formula  symmetry  case  theory  remark  result  measured
bromellite (BeO)  -  at 2 GPa  HSE06 hybrid DFT  -  calculated smallest direct gap 9.624 eV  BeO (P63mc) at ambient pressure: band gap = 10.6 eV
monoclinic V3Zn6Al2Ga  C2/m  -  r2SCAN meta-GGA  -  shortest distance from Ga to its first shell of neighbours 2.650 Å; longest distance from Ga to its first shell of neighbours 2.713 Å  -
tetragonal AlAgCu2  P4mm  -  DFT (PBEsol)  -  energy of formation -0.08 eV/atom  -
monoclinic Hg2Sn2BiAs3  C2  -  optB86b-vdW  doubtful: it includes the strain energy of another functional's geometry  energy of mixing from HgSnAs2 and HgSnBi2 in the I-42d structure 7.926 meV/atom  -
tetragonal CsAgCaTe2  I-4m2  -  r2SCAN meta-GGA  -  mean electron mass 0.23 m_e  -
tetragonal YZnGa5  P4/mmm  -  DFT-LDA  -  volume 17.8 Å³/atom  -
tetragonal Ag2CdVTe4  I-42m  -0.5% strain applied along the [001] axis  HISS  doubtful: it relaxed to a cell whose proportions differ from the given one's by over 8%  calculated band gap 0.00 eV  -
NiPtF6  R-3  +1.5% biaxial strain in the (10-10) plane, other dimensions held  r2SCAN meta-GGA  -  lowest optical phonon at the zone centre (negative if imaginary) 144.1 cm⁻¹  -